First-principles data

| Formula | Space group | System | Theory | Remark | Result |
|---|---|---|---|---|---|
| antiferrodistortive SrTiO$_{3}$ | - | $\mathrm{Os_{Ti}}$, total magnetization (μB): 3 for q = +1, 2 for q = 0 | HSE06 + one-dimensional multiphonon theory | the carrier changes its orbital on the way; depends on the cell's size; may include a distortion of the host itself; other routes probably dominate; such values missed their lab check badly, and real capture can be far faster | direct MPE hole capture cross section at 300 K (initial charge 0) 7e-23 cm²; direct MPE hole capture cross section at 150 K (initial charge 0) 2.2e-23 cm²; direct MPE hole capture cross section at 450 K (initial charge 0) 3.9e-22 cm²; C$_{p}$ (300 K, direct multiphonon capture, defect charge q = 0 before capture) 4.6e-16 cm³/s; E$_{a}$ of the hole-capture cross-section σ$_{p}$(T) around 300 K (initial charge state q = 0) 0.09 eV |
| α-quartz SiO2 | P3221 | P on Si's site next to P on Si's site, net spin 1 μB at charge +1 and 0 μB at charge 0 | r2SCAN + one-dimensional multiphonon theory with HSE06 coupling | one charge is never the lowest (negative U); one vibration describes it poorly; from an extrapolated curve; other routes probably dominate; such values missed their lab check badly, and real capture can be far faster | direct non-radiative multiphonon capture cross-section for electrons at 300 K, defect initially in charge state +1 7e-16 cm² |
| GaN | - | $\mathrm{Cd_{Ga}}$–$\mathrm{Cd_{Ga}}$ complex, total magnetization (μB): 2 for q = 0, 1 for q = -1 | HISS + one-dimensional multiphonon theory with HSE06 coupling | the carrier changes its orbital on the way; from an extrapolated curve; near or past the s-wave limit, so it only shows fast capture; such values missed their lab check badly, and real capture can be far faster | direct MPE hole capture cross section at 300 K (initial charge -1) 2.1e-12 cm² |
| Si | - | $\mathrm{Zn_{Si}}$–$\mathrm{As_{Si}}$ complex, total magnetization (μB): 1 for q = 0, 0 for q = -1 | r2SCAN + one-dimensional multiphonon theory with HSE06 coupling | less sure for a partly filled level; depends on the cell's size; from an extrapolated curve; other routes probably dominate; such values missed their lab check badly, and real capture can be far faster | direct non-radiative multiphonon capture cross-section for electrons at 300 K, defect initially in charge state 0 8.1e-24 cm²; direct MPE hole capture cross section at 300 K (initial charge -1) 5.7e-15 cm² |
| wurtzite AlN | P63mc | Tc on Al's site, net spin 1 μB at charge +1 and 0 μB at charge 0 | r2SCAN + one-dimensional multiphonon theory with HSE06 coupling | other routes probably dominate; such values missed their lab check badly, and real capture can be far faster | direct non-radiative multiphonon capture cross-section for electrons at 300 K, defect initially in charge state +1 1.5e-24 cm² |
| beta-Ga2O3 | C2/m | Mo on Ga's site, on the Ga site with 6 O neighbours at a mean 2.00 Å, net spin 2 μB at charge +1 and 3 μB at charge 0 | DD-r2SCAN + one-dimensional multiphonon theory with HSE06 coupling | other routes probably dominate; such values missed their lab check badly, and real capture can be far faster | direct non-radiative multiphonon capture cross-section for electrons at 300 K, defect initially in charge state +1 2.2e-16 cm² |
| β-Si$_{3}$N$_{4}$ | - | $\mathrm{Si_{N}}$–$\mathrm{Mg_{Si}}$ complex, 3-fold Si-coordinated N site, mean distance 1.73 Å, total magnetic moment 0 μB for q = +1 and 1 μB for q = 0 | HISS + one-dimensional multiphonon theory with HSE06 coupling | from an extrapolated curve; other routes probably dominate; such values missed their lab check badly, and real capture can be far faster | direct non-radiative multiphonon capture cross-section for electrons at 300 K, defect initially in charge state +1 2.1e-22 cm² |
| wurtzite ZnO | P63mc | N on O's site next to a vacancy of Zn, net spin 2 μB at charge -1 and 1 μB at charge -2 | DD-r2SCAN + one-dimensional multiphonon theory with HSE06 coupling | one charge is never the lowest (negative U); such values missed their lab check badly, and real capture can be far faster | direct non-radiative multiphonon capture cross-section for electrons at 300 K, defect initially in charge state -1 1.6e-18 cm² |
| GaAs | - | $\mathrm{Vac_{As}}$–$\mathrm{Ga_{As}}$ complex, spin-polarized, total moment 1 μB at charge state -2 and 0 μB at charge state -3, not the lowest-energy structure but a metastable one at charge state -2 | r2SCAN + one-dimensional multiphonon theory with HSE06 coupling | one charge is never the lowest (negative U); the same atoms are lower as another defect; such values missed their lab check badly, and real capture can be far faster | direct non-radiative multiphonon capture cross-section for electrons at 300 K, defect initially in charge state -2 6.6e-19 cm² |
| c-In$_{2}$O$_{3}$ | - | $\mathrm{Au_{In}}$, In sublattice position coordinated by 6 O atoms, mean separation 2.18 Å, total spin magnetization 1 μB (charge state +1), 0 μB (charge state 0), metastable state of the 0 defect | HSE06 + one-dimensional multiphonon theory | one charge is never the lowest (negative U); other routes probably dominate; such values missed their lab check badly, and real capture can be far faster | direct non-radiative multiphonon capture cross-section for electrons at 300 K, defect initially in charge state +1 2.4e-15 cm²; direct non-radiative multiphonon capture cross-section for electrons at 150 K, defect initially in charge state +1 5.3e-15 cm²; direct non-radiative multiphonon capture cross-section for electrons at 450 K, defect initially in charge state +1 1.5e-15 cm²; direct multiphonon electron capture coefficient at 300 K for the defect in charge state +1 6.1e-08 cm³/s; thermal activation energy of σ$_{n}$ near 300 K, electron capture at q = +1 -0.03 eV |
| GaP | - | $\mathrm{Rh_{Ga}}$, total magnetization (μB): 0 for q = +2, 1 for q = +1 | HISS + one-dimensional multiphonon theory with HSE06 coupling | such values missed their lab check badly, and real capture can be far faster | direct MPE hole capture cross section at 300 K (initial charge +1) 2.2e-16 cm² |
| rhombohedral LaAlO3 | R-3c | Co on Al's site, net spin 3 μB at charge -1 and 2 μB at charge -2 | HISS + one-dimensional multiphonon theory with HSE06 coupling | depends on where the coupling is taken; such values missed their lab check badly, and real capture can be far faster | direct non-radiative multiphonon capture cross-section for electrons at 300 K, defect initially in charge state -1 6.7e-21 cm² |